DFT results

Calculations on a surface Rh atom (bonded to 9 Rh, and to 2 Si of the adsorbate; 0.2 Å above the adsorbate-free surface's top heavy atom) beside reacted Si2Cl6 (split into 2 × Cl2Si (on Rh) and 2 × Cl (on Rh)) on bare Rh(111) (coverage 1.01 per nm²) with PBEsol ΔSCF on r²SCAN+rVV10 geometries (remark: its lab check passed, but had no case like this; other products may be lower) yield a core-level Rh 3d5/2 binding energy (from the Fermi level, calibrated to one measured line) of 307.31 eV and a core-level Rh 3d5/2 binding-energy shift (relative to the substrate's own line) of 0.09 eV.